DFT results

We ran r²SCAN+rVV10 on the reaction Si-H* + SiH3(NSi2H6) → Si-SiH3* + disilazane on H-terminated Si(100)-(2×1), one H per surface dimer atom (in-plane cell area 1.18 nm²) (remark: this method missed its lab check on barriers) and found that its activation barrier (from the adsorbed state) is 1.66 eV and its transition-state energy (relative to the separated reactants) is 1.24 eV.
When the reaction O-GaMe2* + H2O + H2O → O-GaMe(OH)* + CH4 + H2O (co-reactant's ligand exchange; following O-H* + GaMe3 → O-GaMe2* + CH4; the grafted Ga is bonded to one O and one OH of the surface) on α-cristobalite SiO2(101) with 4.9 single Si-OH groups per nm² (in-plane supercell area 1.63 nm²) is calculated with rev-vdW-DF2//r²SCAN+rVV10 (remark: r2SCAN+rVV10 missed its lab check on barriers), the activation barrier (from the adsorbed state) is 1.18 eV, the transition-state energy (relative to the separated reactants) is -0.30 eV and the reverse barrier (from the adsorbed products) is 1.73 eV.